AuC₂Zr₄ (space group Cmcm) by r2SCAN → ħω_p 3.01 eV, √⟨v_F²⟩ 3.26 ×10⁵ m/s, ρ0λ product 19.0 ×10⁻¹⁶ Ω m², lowest plasma frequency ωp 1.88 eV, largest principal plasma frequency 4.11 eV, ρλ along the most favorable axis 10.7 ×10⁻¹⁶ Ω m²